DFT results

ordered Hf0.5Zr0.5O2 (Pc), C-for-O substitution (C(O)), on the O site with 2 Hf + 2 Zr neighbours at a mean 2.19 Å, net spin 0 μB at charge +2 and 1 μB at charge +1, in a metastable form at charge +1 / HISS (remark: it has rearranged away from the named sites; one charge is never the lowest (negative U); the host also self-traps holes; such values missed their lab check) / Eem^vert (h⁺ capture, initial q = +1): 3.89 eV / vertical optical ionization energy, hole to the valence band, initial charge state +2: 6.18 eV
monoclinic hafnia (P21/c), Sn-H pair (Sn(Hf)–H(i)), net spin 1 μB at charge 0 and 0 μB at charge -1, in a metastable form at charge 0 / HSE06 (remark: one charge is never the lowest (negative U); it has rearranged away from the named sites; such energies were too low in their lab check) / photon energy of vertical emission on electron capture at charge 0, if radiative: 1.19 eV / E_abs for electron photoemission to the conduction band from q = -1 (vertical): 4.69 eV
monoclinic zirconium dioxide (P21/c), Se-for-O substitution (Se(O)), on the O site with 3 Zr neighbours at a mean 2.09 Å, net spin 0 μB at charge +4 and 1 μB at charge +3, in a metastable form at charge +4 / HISS (remark: it has rearranged away from the named sites; one charge is never the lowest (negative U); such values missed their lab check) / photon energy of vertical emission on electron capture at charge +4, if radiative: 1.74 eV / E_abs for electron photoemission to the conduction band from q = +3 (vertical): 5.81 eV